formula & case & functional & remark & solution energy (against bulk V) [eV] & solution energy (against a free V atom) [eV] \\
\hline
V interstitial in a-SiO$_2$ & defect charge 0, energetically preferred site of each cell, arithmetic mean over cells & r2SCAN+rVV10 on r2SCAN geometries & not checked against measurements; a learned potential made the glass & 2.62 & -2.29 \\